Computed values

## tetragonal PtCo2Ir(100) surface (P4/nmm, no. 129), 3.7 Å slab
DFT-r2SCAN results
magnetic moment per atom: 1.3 Bohr magnetons per atom